## bismuth in place of an palladium atom in amorphous Pd80Si20, mean across local environments, one per site
PBEsol on r²SCAN geometries results
remark: not checked against measurements; a learned potential made the glass; sites were chosen for an easy hop of the host's atom
migration energy for exchange with a neighbouring Pd vacancy: 0.18 eV